Simulation summary

Compound	Space group	Functional	Shear modulus [GPa]	Young's modulus E [GPa]	Negative ratio of transverse to axial strain	Crystallographic density D$_{x}$ [g/cc]	Modulus of hydrostatic compression [GPa]	Universal anisotropy index A^U	expt.
Sr3CoTa2O9	P-3m1	r²SCAN+U	77.3	200	0.29	7.08	160	0.04	-
Ti3NbC	C2/m	r²SCAN	60.2	160	0.33	5.53	153	0.24	-
AgRhF6	P-1	r²SCAN	14.1	36.7	0.30	5.01	29.1	3.8	-
Sc$_{5}$Co$_{4}$Ag	P4/mmm	r²SCAN	56.6	142	0.25	5.74	94.7	0.03	-
Ti$_{3}$PtN	I4/mcm	r²SCAN	94.6	247	0.31	8.61	211	0.25	-
IrBi3	Im-3	r²SCAN+rVV10	47.9	122	0.27	12	89.6	0.26	-
TaIrS4	Pmn21	r²SCAN+rVV10	26.4	67.2	0.27	7.17	35.1	10	-
MnRh$_{6}$Pd	P4/mmm	r²SCAN	116	299	0.29	11.7	234	0.51	-
Mo$_{2}$FeCo$_{3}$	P6$_{3}$/mmc	r²SCAN	97.6	255	0.31	9.45	222	0.10	-
AgGa6Al12	R-3	r²SCAN	11.0	31.5	0.43	4.26	70.7	0.88	-
Ca$_{2}$BiVO$_{6}$	Cmc2$_{1}$	r²SCAN	31.7	82.4	0.30	4.93	63.5	1.5	-
Cu$_{2}$NiSn$_{3}$S$_{8}$	R$\bar{3}$m	r²SCAN	41.4	106	0.29	4.83	82.4	0.58	Cu2NiSn3S8 (cubic, Fd-3m): density 4.85 g/cm³ (calculated from X-ray cell)